Computed values

Meep, on r2SCAN with the gap of HSE06 run on SiSe2 in I-42d finished: extinction ratio of the wire grid at 193 nm = 27.0 dB, WGP transmission T (λ = 193 nm) = 29 %
Meep, on r2SCAN+U with the gap of HSE06 run on cubic AgIO₆Pb₂ in No. 205, gap: HSE06, wavelength: 193, period: 100, width: 30, height: 150 finished: extinction ratio of the wire grid at 193 nm = 32.1 dB, WGP transmission T (λ = 193 nm) = 26 %
Meep, on r2SCAN run on monoclinic Au₃Ba₃Mg in No. 12 finished: extinction ratio of the wire grid at 193 nm = 5.5 dB, WGP transmission T (λ = 193 nm) = 19 %
Meep, on r2SCAN with the gap of HSE06 run on trigonal Cu₂S₂Sr in No. 164 finished: extinction ratio of the wire grid at 193 nm = 36.9 dB, WGP transmission T (λ = 193 nm) = 28 %